Simulation summary

compound & theory & remark & energy of reaction with all species adsorbed separately [eV] \\
\hline
NH$_{2}$NH* → NH$_{2}$N* + H* on Mo(321) & r2SCAN+rVV10//rev-vdW-DF2 & not checked against measurements & -0.74 \\